DFT results

| Crystal | Method | Result |
|---|---|---|
| PrMg₂(111) [Fd3̄m]/Ru(0001) [P6₃/mmc] | r2SCAN+rVV10 | work of separation (WoS) 3.37 J m-2; shortest interatomic distance across the interface 2.55 Å; work function difference (film minus the substrate) -1.88 eV |
| Fm-3m KF(100) on Pm-3m LaAlO3(110), fit 2 | r2SCAN+rVV10 | work of separation (WoS) 0.564 J m-2; shortest interatomic distance across the interface 2.45 Å; interface dipole (ID) -2.04 eV |